1. H interstitial in 1:4:1 (In:Ga:Zn) amorphous In-Ga-Zn oxide, EF at CBM, ½H2 as reference state, 174-atom structure no. 6: HISS (remark: a learned potential made the glass; not checked against measurements) formation energy at the most stable site (charge +1) -0.32 eV, formation energy at the most stable site (charge -1, counting only the hydride at -1) -0.34 eV
2. polar orthorhombic (Pca21) Hf0.5Zr0.5O2 with Sc on 6.25% of the cation sites and W on 3.12% of the cation sites, stress-free, one quasi-random Zr15Hf14Sc2WO64 cell: PBEsol mean static permittivity (at fixed strain) 25.0, static permittivity along the long axis a (at fixed strain) 21.8, static permittivity along b (at fixed strain) 27.5, static permittivity along the polar axis c (at fixed strain) 25.7
3. bixbyite In2O3 [Ia-3], La migration by the interstitial mechanism, path: the lowest for long-range travel, charge +3: r2SCAN (remark: not checked against measurements) lowest principal value of the saddle's elastic dipole less the ground state's orientation average (positive if it expands the crystal) 0.4 eV, middle principal value of the saddle's elastic dipole less the ground state's orientation average (positive if it expands the crystal) 13.5 eV, highest principal value of the saddle's elastic dipole less the ground state's orientation average (positive if it expands the crystal) 18.2 eV
4. isolated Ti atom on substrate-free 1H-MoS2 single layer with two side-by-side through-thickness S divacancies, adsorption site, 77-atom periodic sheet: HSE06+rVV10 on r2SCAN+rVV10 geometries highest filled level relative to the vacuum (on the atom's side) -5.87 eV, lowest empty level relative to the vacuum (on the atom's side) -4.61 eV
5. the reaction Co(CH3CH(CH3)NC(CH2)NCH(CH3)CH3)(iPr-amd)* → Co(iPr-amd)* + CH3CH(CH3)NC(CH2)NCH(CH3)CH3* on Si-terminated CoSi2(111), iPr-amd: N,N'-diisopropylacetamidinate: harmonic transition-state theory on rev-vdW-DF2 (remark: this method missed its lab check on barriers) log10 of the forward rate constant in s⁻¹ (200 °C) 6.5, log10 of the forward rate constant in s⁻¹ (300 °C) 7.7, log10 of the forward rate constant in s⁻¹ (400 °C) 8.5, log10 of the backward rate constant in s⁻¹ (300 °C, per site at unit coverages) -8.4
6. gas-phase reaction Sc(vinyl)3 → ScH(vinyl)2 + C2H2: transition-state theory on CCSD(T)//PBE0-D3(BJ) (remark: not checked against measurements; the saddle lies below the separated products) log10 of the high-pressure rate constant in s⁻¹ (200 °C) -4.4, log10 of the high-pressure rate constant in s⁻¹ (300 °C) -0.6, log10 of the high-pressure rate constant in s⁻¹ (400 °C) 1.6
7. beta-silicon nitride, O_i diffusion, path: the lowest for long-range travel along one line, charge -2: HSE06 (remark: a rival form or path lies close; not checked against measurements) lowest principal value of the saddle's elastic dipole less the ground state's orientation average (positive if it expands the crystal) -8.2 eV, middle principal value of the saddle's elastic dipole less the ground state's orientation average (positive if it expands the crystal) -3.1 eV, highest principal value of the saddle's elastic dipole less the ground state's orientation average (positive if it expands the crystal) 1.5 eV
8. baddeleyite (zirconium dioxide), F in an interstitial position (F_i), net charge -1 e: r2SCAN (remark: such values missed their lab check, which had only other elements) initial-state Zr 3d binding-energy shift from the perfect crystal (one atom 2.2 Å from the defect's centre) -0.10 eV, initial-state Zr 3d binding-energy shift from the perfect crystal (one atom 2.3 Å from the defect's centre) -0.01 eV, initial-state Zr 3d binding-energy shift from the perfect crystal (one atom 2.4 Å from the defect's centre) 0.18 eV, initial-state Zr 3d binding-energy shift from the perfect crystal (one atom 3.1 Å from the defect's centre, the lower in value of 2 sorts there) -0.15 eV, initial-state Zr 3d binding-energy shift from the perfect crystal (one atom 3.1 Å from the defect's centre, the higher in value of 2 sorts there) -0.08 eV, initial-state Zr 3d binding-energy shift from the perfect crystal (one atom 3.3 Å from the defect's centre) -0.20 eV
9. two-atom system of uncharged Fe and Hf in free space, lowest state found, impact parameter b = 0, vs. Ecm: scalar-relativistic Hartree-Fock (remark: not checked against measurements; lacks spin-orbit coupling, which matters here) distance of closest approach (at 10 eV) 1.610 Å, distance of closest approach (at 30 eV) 1.304 Å, distance of closest approach (at 100 eV) 1.046 Å
10. hydroxylated m-HfO2(-111), OH_t = 2.3 nm⁻² and OH_br = 2.3 nm⁻² (t = terminal, br = bridging), reaction O-H* + Si(nPr)Cl3 → O-Si(nPr)Cl2* + HCl (first ligand exchange), surface supercell of 1.31 nm²: r2SCAN+rVV10 (remark: not checked against measurements) reaction energy (from the separated reactants to the separated products) -1.01 eV, reaction energy (from the separated reactants to the separated products, at the best site found) -1.18 eV, reaction energy (from the separated reactants to the adsorbed products, before desorption) -1.69 eV, desorption energy of the gaseous product 0.68 eV
11. Al [Fm-3m], in tension along [100], other stresses relaxed: r2SCAN lowest phonon frequency (over a small supercell's wavevectors without the translations, negative if imaginary, at 15% tensile strain) 1.65 THz, lowest phonon frequency (over a small supercell's wavevectors without the translations, negative if imaginary, at 17.5% tensile strain) 0.34 THz
12. gas-phase dissociation Et2O⁺ → CH3CH2OCH2CH2 + H⁺, parent molecule: diethyl ether: ωB97M-V//ωB97X-D3(BJ) (remark: not checked against measurements) dissociation energy at 0 K 8.43 eV